r²SCAN run on InGaZnO4 (amorphous, low density, 4.75 g/cm³), In atom (bonded to 5 O; 3.86 Å from the defect) at an O vacancy (charge +2; the missing O was bonded to 2 In and 1 Ga; nearest metals In at 1.9 Å, In at 2.5 Å, Ga at 2.7 Å, Ga at 3.4 Å and In at 3.8 Å) (remark: such values missed their lab check, which had only other elements; a learned potential made the glass) finished: ¹¹⁵In C_Q = -208 MHz, η (EFG) = 0.66
r²SCAN run on a-InGaZnO (In:Ga:Zn = 3:1:1), In atom (bonded to 4 O; 3.91 Å from the defect) at interstitial H (charge -1; as H on metal; nearest metals In at 1.8 Å, In at 2.2 Å, Ga at 2.9 Å, In at 3.0 Å and Zn at 3.7 Å) (remark: such values missed their lab check, which had only other elements; a learned potential made the glass; usually not the lowest form at this charge; includes a lasting rearrangement of the glass) finished: ¹¹⁵In C_Q = 210 MHz, η (EFG) = 0.30
LAK on r²SCAN geometries run on a-InGaZnO (In:Ga:Zn = 2:1:2), In atom (bonded to 5 O; to 6 O without the defect; 2.44 Å from the defect) at an O vacancy (charge +2; the missing O was bonded to 2 In and 2 Zn; nearest metals In at 2.4 Å, Zn at 2.7 Å, In at 2.8 Å, Zn at 3.2 Å and In at 3.6 Å) (remark: such values missed their lab check, which had only other elements; a learned potential made the glass; includes a lasting rearrangement of the glass) finished: ¹¹⁵In C_Q = -220 MHz
r²SCAN run on amorphous InGaO_x (In/Ga = 1/1), In atom (with a share of the trapped electrons; neighbours O at 2.16, 2.20, 2.24, 2.25 and 2.30 Å; nearest metal Ga at 2.95 Å; 3.12 Å from the defect) at an O vacancy holding one H (charge -1; as H on metal; the missing O was bonded to 1 In and 2 Ga; nearest metals Ga at 1.9 Å, Ga at 2.0 Å, In at 2.2 Å, In at 3.1 Å and Ga at 3.2 Å) (remark: such values missed their lab check, which had only other elements; a learned potential made the glass; it may ionize in a larger cell; metals trap two of the electrons, and in HSE06 such forms are almost never as stable as charge +1) finished: ¹¹⁵In C_Q = -163 MHz, η (EFG) = 0.47
HSE06 on r²SCAN geometries run on a-InGaZnO (In:Ga:Zn = 4:2:3), In atom (bonded to 5 O; 3.03 Å from the defect) at interstitial H (charge -1; as a hydroxyl; nearest metals Zn at 2.3 Å, Ga at 2.3 Å, Zn at 2.6 Å, Zn at 2.7 Å and In at 2.7 Å) (remark: such values missed their lab check, which had only other elements; a learned potential made the glass; metals trap two of the electrons, and in HSE06 such forms are almost never as stable as charge +1) finished: ¹¹⁵In C_Q = 187 MHz
HSE06 on r²SCAN geometries run on amorphous In2O3, In atom (bonded to 5 O at 2.06 to 2.33 Å), defect-free, quenched sample 1 (remark: such values missed their lab check, which had only other elements; a learned potential made the glass) finished: ¹¹⁵In C_Q = 106 MHz
r²SCAN with semicore states run on amorphous In-Ga-Zn oxide (In:Ga:Zn = 5:1:3), In atom (bonded to 5 O at 2.09 to 2.18 Å), defect-free, quenched sample 1 (remark: such values missed their lab check, which had only other elements; a learned potential made the glass) finished: ¹¹⁵In C_Q = 327 MHz
r²SCAN run on a-InGaZnO (In:Ga:Zn = 1:1:4), In atom (bonded to 5 O; to 6 O without the defect; 2.39 Å from the defect) at an O vacancy holding one H (charge +1; as H on metal; the missing O was bonded to 1 In and 3 Zn; nearest metals Zn at 1.9 Å, Zn at 1.9 Å, Zn at 1.9 Å, In at 2.4 Å and Zn at 3.4 Å) (remark: such values missed their lab check, which had only other elements; a learned potential made the glass) finished: ¹¹⁵In C_Q = -395 MHz, η (EFG) = 0.57
r²SCAN with semicore states run on amorphous In-Ga-Zn oxide (In:Ga:Zn = 4:1:1), In atom (bonded to 5 O at 2.04 to 2.26 Å), defect-free, quenched sample 1 (remark: such values missed their lab check, which had only other elements; a learned potential made the glass) finished: ¹¹⁵In C_Q = 252 MHz
r²SCAN run on amorphous InZnO_x (In/Zn = 1/1), In atom (bonded to 6 O; 2.66 Å from the defect) at interstitial H (charge -1; as a hydroxyl; nearest metals Zn at 2.0 Å, In at 2.4 Å, In at 2.7 Å, In at 2.7 Å and In at 3.0 Å) (remark: such values missed their lab check, which had only other elements; a learned potential made the glass; metals trap two of the electrons, and in HSE06 such forms are almost never as stable as charge +1) finished: ¹¹⁵In C_Q = -187 MHz, η (EFG) = 0.76
LAK on r²SCAN geometries run on a-InGaZnO (In:Ga:Zn = 2:1:1), In atom (bonded to 6 O; 3.80 Å from the defect) at interstitial H (charge +1; as a hydroxyl; nearest metals Zn at 2.5 Å, In at 2.7 Å, In at 2.8 Å, In at 3.2 Å and In at 3.2 Å) (remark: such values missed their lab check, which had only other elements; a learned potential made the glass) finished: ¹¹⁵In C_Q = -240 MHz
LAK on r²SCAN geometries run on amorphous In-Zn oxide (In:Zn = 1:2), In atom (bonded to 5 O; 3.71 Å from the defect) at an O vacancy holding one H (charge +1; as H on metal; the missing O was bonded to 2 In and 2 Zn; nearest metals Zn at 2.0 Å, Zn at 2.1 Å, In at 2.1 Å, In at 2.4 Å and Zn at 3.4 Å) (remark: such values missed their lab check, which had only other elements; a learned potential made the glass) finished: ¹¹⁵In C_Q = 98 MHz
r²SCAN run on amorphous In-Ga-Zn oxide (In:Ga:Zn = 2:2:1), In atom (bonded to 6 O at 2.11 to 2.27 Å), defect-free, quenched sample 5 (remark: such values missed their lab check, which had only other elements; a learned potential made the glass) finished: ¹¹⁵In C_Q = -131 MHz, η (EFG) = 0.29
HSE06 on r²SCAN geometries run on a-InGaZnO (In:Ga:Zn = 10:1:1), In atom (bonded to 5 O; 3.83 Å from the defect) at an O vacancy holding one H (charge +1; as H on metal; the missing O was bonded to 2 In and 1 Ga; nearest metals Ga at 2.0 Å, In at 2.4 Å, In at 2.7 Å, In at 3.1 Å and In at 3.3 Å) (remark: such values missed their lab check, which had only other elements; a learned potential made the glass; the sign means little, as η is near 1) finished: ¹¹⁵In C_Q = -95 MHz
r²SCAN run on amorphous InGaO_x (In/Ga = 3/1), In atom (bonded to 6 O; 3.53 Å from the defect) at an O vacancy holding two H (charge 0; as two H on metals; the missing O was bonded to 2 In and 2 Ga; nearest metals Ga at 2.1 Å, In at 2.1 Å, Ga at 2.2 Å, In at 2.5 Å and Ga at 3.3 Å) (remark: such values missed their lab check, which had only other elements; a learned potential made the glass) finished: ¹¹⁵In C_Q = -109 MHz, η (EFG) = 0.45
r²SCAN run on amorphous InGaO_x (In/Ga = 2/1), In atom (bonded to 5 O at 2.09 to 2.52 Å), quenched, defect-free, sample ID 2 (remark: such values missed their lab check, which had only other elements; a learned potential made the glass) finished: ¹¹⁵In C_Q = -218 MHz, η (EFG) = 0.80
LAK on r²SCAN geometries run on a-InGaZnO (In:Ga:Zn = 1:1:2), In atom (bonded to 5 O at 2.08 to 2.35 Å), quenched, defect-free, sample ID 4 (remark: such values missed their lab check, which had only other elements; a learned potential made the glass) finished: ¹¹⁵In C_Q = -244 MHz
LAK on r²SCAN geometries run on a-InGaZnO (In:Ga:Zn = 1:2:1), In atom (bonded to 6 O; 3.93 Å from the defect) at interstitial H (charge -1; as a hydroxyl; nearest metals Zn at 2.4 Å, Ga at 2.5 Å, Zn at 2.6 Å, Ga at 2.7 Å and Zn at 2.7 Å) (remark: such values missed their lab check, which had only other elements; a learned potential made the glass; it may ionize in a larger cell; metals trap two of the electrons, and in HSE06 such forms are almost never as stable as charge +1; the sign means little, as η is near 1) finished: ¹¹⁵In C_Q = 111 MHz
LAK on r²SCAN geometries run on amorphous InZnO_x (In/Zn = 5/1), In atom (bonded to 5 O and 1 H; to 6 O without the defect; 1.87 Å from the defect) at an O vacancy holding two H (charge 0; as two H on metals; the missing O was bonded to 4 In and 1 Zn; nearest metals Zn at 1.7 Å, In at 2.4 Å, In at 2.6 Å, In at 2.7 Å and In at 2.7 Å) (remark: such values missed their lab check, which had only other elements; a learned potential made the glass) finished: ¹¹⁵In C_Q = 261 MHz
r²SCAN run on amorphous In-Ga-Zn oxide (In:Ga:Zn = 3:1:2), In atom (bonded to 5 O; 3.79 Å from the defect) at an O vacancy (charge 0; the missing O was bonded to 3 In; nearest metals In at 1.3 Å, In at 1.9 Å, In at 2.6 Å, In at 3.6 Å and Zn at 3.8 Å) (remark: such values missed their lab check, which had only other elements; a learned potential made the glass) finished: ¹¹⁵In C_Q = 174 MHz, η (EFG) = 0.68